Simulation summary

Al$_3$N$_4$Y [Cm], Be$_\text{Al}$, ordered alloy, Wyckoff position 2a, coordinated by 4 N at an average distance of 1.92 Å by r²SCAN (remark: this charge state isn't settled) => nearest-neighbour Be–N distance, charge state +3 1.63 Å, beryllium displacement from the lattice site in the +3 charge state 0.43 Å, nearest-neighbour Be–N distance, charge state +2 1.66 Å, beryllium displacement from the lattice site in the +2 charge state 0.35 Å, nearest-neighbour Be–N distance, charge state 0 1.62 Å, beryllium displacement from the lattice site in the 0 charge state 0.77 Å
indium nitride (InN), Be$_\text{In}$ by HSE06 (remark: this charge state isn't settled) => nearest-neighbour Be–N distance, charge state +2 1.64 Å, beryllium displacement from the lattice site in the +2 charge state 0.78 Å, nearest-neighbour Be–N distance, charge state -1 1.87 Å, beryllium displacement from the lattice site in the -1 charge state 0.03 Å